Crystal & Symmetry & Theory & Result \\
\hline
hexagonal Al$_3$Ge$_2$PtZr$_3$ & P$\bar{6}$2m & r²SCAN & resistivity times mean free path along worst axis 38.1 ×10⁻¹⁶ Ω m² \\
Y2AgAu3Ga4 & P-4m2 & r²SCAN & resistivity times mean free path along worst axis 15.6 ×10⁻¹⁶ Ω m² \\
monoclinic Cu$_3$IrNi$_4$ & P2/c & r²SCAN & resistivity times mean free path along worst axis 15.0 ×10⁻¹⁶ Ω m²; spin polarisation of current 57 % \\
W2As3 & C2/m & r²SCAN & resistivity times mean free path along worst axis 37.0 ×10⁻¹⁶ Ω m² \\
tetragonal NbPd$_{14}$Zr & P4/mmm & r²SCAN & resistivity times mean free path along worst axis 16.7 ×10⁻¹⁶ Ω m² \\
rhombohedral Au$_3$Ir$_3$La$_8$Rh & R$\bar{3}$m & r²SCAN & resistivity times mean free path along worst axis 43.5 ×10⁻¹⁶ Ω m² \\
hexagonal AuGaHf$_4$N$_2$ & P$\bar{6}$m2 & r²SCAN & resistivity times mean free path along worst axis 45.6 ×10⁻¹⁶ Ω m² \\
tetragonal Ba$_2$Ir$_3$PtSn$_4$ & P$\bar{4}$m2 & r²SCAN & resistivity times mean free path along worst axis 69.0 ×10⁻¹⁶ Ω m² \\
orthorhombic AsGa$_2$Pt$_3$ & Cmcm & r²SCAN & resistivity times mean free path along worst axis 14.4 ×10⁻¹⁶ Ω m² \\
Sb2Se & P2/m & r2SCAN+rVV10 & resistivity times mean free path along worst axis 15.5 ×10⁻¹⁶ Ω m² \\
IrPdAl2 & P4/mmm & r²SCAN & resistivity times mean free path along worst axis 16.4 ×10⁻¹⁶ Ω m² \\
monoclinic Ni$_3$SeTe & P2$_1$/m & r²SCAN & resistivity times mean free path along worst axis 26.5 ×10⁻¹⁶ Ω m² \\